Computed values

Crystal  Space group  Method  Result
tetragonal RbBaUO4  I4mm, no. 107  r²SCAN+U  nearest-neighbour U–O distance 2.05 angstrom; nearest-neighbour Ba–O distance 2.65 angstrom; nearest-neighbour Rb–O distance 2.72 angstrom
La4BiAsTe2  P2/m  r²SCAN+rVV10  nearest-neighbour La–As distance 3.08 angstrom; nearest-neighbour La–Bi distance 3.22 angstrom; nearest-neighbour La–Te distance 3.23 angstrom